Computed values

LDA gives In-doped m-HfO2 (P21/c), 12.5 cat% In, with 3.12% compensating O vacancies (cell and ions relaxed to zero stress, single Hf28In4O62 SQS cell) a mean static permittivity (at fixed strain) of 16.8, a lowest principal static permittivity (at fixed strain) of 14.5, a middle principal static permittivity (at fixed strain) of 17.0 and a highest principal static permittivity (at fixed strain) of 18.9.

r2SCAN+rVV10 gives Ba-doped polar orthorhombic ZrO2 (Pca2₁) with Ba on 3.12% of cation sites and charge-compensating vacancies on 1.56% of O sites ((001) thin film under +3% biaxial strain, one quasirandom Zr31BaO63 supercell) (remark: not checked against measurements) a mean static permittivity (at fixed strain) of 30.0, a static permittivity normal to the film (at fixed strain) of 31.9, a mean optical permittivity of 4.99, a static permittivity along the long axis a (at fixed strain) of 23.2, a static permittivity along b (at fixed strain) of 34.9 and a static permittivity along the polar axis c (at fixed strain) of 31.9.

r2SCAN+rVV10 with PBEsol's Born charges and ε∞ predicts that the anatase polymorph of TiO2 doped substitutionally with 1 Er (for Ti) and interstitially with 1 H per 8 formula units (lowest-energy config. found, zero-stress cell, s.g. Cm, ideal-anatase axes a ≤ b, monodomain, const. strain, 0 K) (remark: this method missed its lab check; functionals disagree over twofold along one direction; functionals disagree on whether it's polar; the cell is polar, so this may be a frozen ferroelectric's response) has a mean static permittivity of 58.7, a static permittivity along a of 44.1, a static permittivity along b of 109 and a static permittivity along c of 23.5.

LDA predicts that Ruddlesden-Popper-type Ba3Ti2O7 ((001) film at +2% biaxial strain, space group Fmm2, the ideal Ruddlesden-Popper cell's axes a ≤ b, single domain at 0 K and fixed strain) (remark: the same calculation in r2SCAN+rVV10 missed its lab check; the cell is polar, so this may be a frozen ferroelectric's response) has a mean static permittivity of 36.9, a static permittivity normal to the film of 23.2, a static permittivity along a of 43.8, a static permittivity along b of 43.8 and a static permittivity along c of 23.2.

r2SCAN+rVV10 with PBEsol's Born charges and ε∞ gives La/Li-substituted SrTiO3 in the perovskite structure (1 Sr-site La and 1 Sr-site Li per 8 f.u.) (lowest arrangement found, stress-free, space group Amm2, pseudocubic axes a ≤ b ≤ c, single domain at 0 K and fixed strain) (remark: this method missed its lab check; the cell is polar, so this may be a frozen ferroelectric's response; omits the quantum motion that keeps real SrTiO3 non-polar) a mean static permittivity of 93.3, a static permittivity along a of 147, a static permittivity along b of 66.5 and a static permittivity along c of 66.5.

PBEsol gives tetragonal (P42/nmc) ZrO2 with Y on 12.5% of the cation sites and compensating vacancies on 3.12% of the O sites (clamped to the polar phase's (111) plane at -2% biaxial strain, in its own lowest orientation, one quasi-random Zr28Y4O62 cell) (remark: the same calculation in r2SCAN+rVV10 missed its lab check; the tetragonal cell is distorted, and is tetragonal only on average) a mean static permittivity (at fixed strain) of 38.6, a static permittivity normal to the film (at fixed strain, with its fourfold axis at about 55° to the film's normal) of 42.8, a lowest principal static permittivity (at fixed strain) of 28.8, a middle principal static permittivity (at fixed strain) of 39.2 and a highest principal static permittivity (at fixed strain) of 47.9.

LDA predicts that tetragonal P42/nmc HfO2 with Ti substituting 12.5% of the cations (cell and ions relaxed to zero stress, single Hf28Ti4O64 SQS cell) (remark: the same calculation in r2SCAN+rVV10 missed its lab check; the tetragonal cell is distorted, and is tetragonal only on average; the cell is held, and may deform if free; linear only in small fields) has a mean static permittivity (at fixed strain) of 35.1, a lowest principal static permittivity (at fixed strain) of 19.0, a middle principal static permittivity (at fixed strain) of 40.2 and a highest principal static permittivity (at fixed strain) of 46.2.

LDA gives perovskite SrTiO3 with 4 Sr replaced by Ba in a supercell of 8 formula units (one quasi-random cell, (001) film clamped to the lattice of LaNiO3, space group P42mc, pseudocubic axes a ≤ b, single domain at 0 K and fixed strain) (remark: the same calculation in r2SCAN+rVV10 missed its lab check; functionals give different forms of the perovskite cell; for one orientation of the dopants; the cell is polar, so this may be a frozen ferroelectric's response; omits the quantum motion that keeps real SrTiO3 non-polar) a mean static permittivity of 36.3, a static permittivity normal to the film of 21.1, a static permittivity along a of 43.9, a static permittivity along b of 43.9 and a static permittivity along c of 21.1.